Computed values

Ga vacancy near the Al2SiO5/GaN(0001) interface, 6.1 Å into the GaN from interface 1, the Ga face, (0001), of GaN against Al2SiO5, at a site bonded to 4 N by HSE06 (remark: one site in one model; a metastable level; the defect moves or rebonds away from this site; not converged with the cell's size; this method missed its lab check; includes rebonding) -> defect level above the GaN VBM for a change of charge from +3 to +2 with atoms frozen in the initial-state geometry 2.13 eV, relaxation energy after the vertical transition from charge +3 to +2 1.08 eV, defect level above the GaN VBM for a change of charge from +2 to +3 with atoms frozen in the initial-state geometry -0.03 eV, relaxation energy after the vertical transition from charge +2 to +3 1.08 eV, ΔQ = (Σ m_i ΔR_i²)^½ between charge states +3 and +2 4.8 amu^½ Å
interstitial H atom near the interface of Si3N4 with GaN(1-100), 0.0 Å into the GaN from interface 2, bonded to 1 N at charge +1, bonded to 1 Si at charge -1 by HSE06 (remark: one site in one model; one charge is only metastable; the defect moves or rebonds away from this site; the H stays a proton, with its electrons on the stack's own atoms; its depth differs with its charge; this method missed its lab check; includes rebonding) -> defect level above the GaN VBM for a change of charge from 0 to +1 with atoms frozen in the initial-state geometry 2.16 eV, relaxation energy after the vertical transition from charge 0 to +1 1.94 eV, ΔQ = (Σ m_i ΔR_i²)^½ between charge states +1 and 0 7.9 amu^½ Å
gallium vacancy near the interface of SiO2 with the two polar faces of GaN, 0.6 Å into the GaN from interface 1, the Ga face, (0001), of GaN against SiO2, at a site bonded to 3 N + 1 O by HSE06 (remark: one site in one model; a nearby site is lower; a lower state of another sort isn't counted; includes a wider rearrangement of the stack; this method missed its lab check) -> defect level above the GaN VBM for a change of charge from -2 to -3 with atoms frozen in the initial-state geometry 3.70 eV, relaxation energy after the vertical transition from charge -2 to -3 0.78 eV, defect level above the GaN VBM for a change of charge from -3 to -2 with atoms frozen in the initial-state geometry 2.22 eV, relaxation energy after the vertical transition from charge -3 to -2 0.70 eV, ΔQ = (Σ m_i ΔR_i²)^½ between charge states -2 and -3 2.3 amu^½ Å
Ga vacancy near the HfO2/GaN(0001) interface, 1.6 Å into the GaN from interface 2, the N face, (000-1), of GaN against HfO2, at a site bonded to 4 N by HSE06 (remark: one site in one model; includes a wider rearrangement of the stack; not converged with the cell's size; this method missed its lab check; includes rebonding) -> defect level above the GaN VBM for a change of charge from +2 to +1 with atoms frozen in the initial-state geometry 2.52 eV, relaxation energy after the vertical transition from charge +2 to +1 1.09 eV, defect level above the GaN VBM for a change of charge from +1 to +2 with atoms frozen in the initial-state geometry 0.42 eV, relaxation energy after the vertical transition from charge +1 to +2 1.01 eV, ΔQ = (Σ m_i ΔR_i²)^½ between charge states +2 and +1 5.0 amu^½ Å
an N vacancy near the interface of pseudomorphic Al0.5Ga0.5N on GaN(0001), 3.5 Å into the Al0.5Ga0.5N from interface 1, the Ga face, (0001), of GaN against Al0.5Ga0.5N, at a site bonded to 2 Al + 2 Ga by HSE06 (remark: one site in one model; a metastable level; this method missed its lab check; includes rebonding) -> defect level above the GaN VBM for a change of charge from +3 to +2 with atoms frozen in the initial-state geometry 1.77 eV, relaxation energy after the vertical transition from charge +3 to +2 1.04 eV, ΔQ = (Σ m_i ΔR_i²)^½ between charge states +3 and +2 3.8 amu^½ Å